formula & symmetry & method & remark & E_mix (ref. NbFeNiGa and NbFeNiIn, both F4̄3m) [meV per atom] \\
\hline
Nb₃Fe₃Ni₃In₂Ga & #44 & LDA & doubtful: it includes the strain energy of another functional's geometry & 1.925 \\